DFT results

formula  symmetry  system  method  remark  common logarithm of the vacancy content per matrix atom that puts half of the I in I–vacancy complexes at 100 °C  common logarithm of the vacancy content per matrix atom that puts half of the I in I–vacancy complexes at 400 °C  common logarithm of the vacancy content per matrix atom that puts half of the I in I–vacancy complexes at 800 °C
TiAlN2  #141  I bound to the Ti vacancy  RPBE on rescaled r2SCAN geometries  not checked against measurements; the small cell strains the interstitial, raising its energy; the lone vacancy reconstructs, with one Al atom moved from its own site to a site of Ti  -51.0  -28.2  -17.6